First-principles data

[r2SCAN meta-GGA] amorphous InGaZnO4, Ga atom (bonded to 4 O; 3.98 Å from the defect) at interstitial H (charge +1; as a hydroxyl; nearest metals Zn at 2.3 Å, Zn at 2.6 Å, Zn at 2.6 Å, Zn at 2.7 Å and Ga at 2.8 Å) (remark: such values missed their lab check; a learned potential made the glass): quadrupole coupling C_Q of ⁷¹Ga = -28.8 MHz, field-gradient asymmetry η = 0.80